Within MACE-MPA-0 (machine-learned potential), Al2 Co2 Si1 (P-3m1) (-1% uniaxial strain parallel to [0001]) (remark: without LO-TO splitting) is found to have a maximum zone-center phonon frequency (no LO-TO splitting) of 358 1/cm.